Simulation summary

SCAN predicts that TaTiN$_{2}$ [Imm2, #44] has a formation energy from the elements of -1.45 eV per atom.

When SiC (F-43m) is measured, the bulk modulus is 220 GPa (β). PET-OMAD-S (machine-learned potential) predicts that β-silicon carbide has an incompressibility of 213 GPa.

DFT-PBE predicts that BeLa$_{2}$Sb$_{2}$Te [P-6m2, #187] has a formation energy from the elements of -0.61 eV per atom.

r2SCAN+rVV10 gives ordered Si$_{1.5}$Ge$_{0.5}$C [Imm2, #44] (remark: doubtful: it includes the strain energy of another functional's geometry) a formation energy from the elements of 0.08 eV per atom.